Calculated properties

Pb2TeSe in P4/mmm
functional: revPBE
remark: doubtful: it includes the strain energy of another functional's geometry
excess enthalpy over a mechanical mixture of Fm-3m PbTe and Fm-3m PbSe: 30.27 meV atom⁻¹

ordered PbTe<sub>0.25</sub>Se<sub>0.75</sub> in Pm-3m
functional: LAK
excess enthalpy over a mechanical mixture of Fm-3m PbTe and Fm-3m PbSe: 28.55 meV atom⁻¹